Computed values

interstitial H in amorphous InGaZnO4 (cooled at 3 K/ps), 168-atom sample no. 8 by r²SCAN (remark: a learned potential made the glass; not checked against measurements; the RPA puts such levels lower in energy) → E_CBM − ε(+1/-1) for the lowest-energy site at each q (hydride only at q = -1) -0.94 eV, thermodynamic (+1/-1) level measured downwards from the conduction band minimum, with the site optimized separately for each charge state -0.91 eV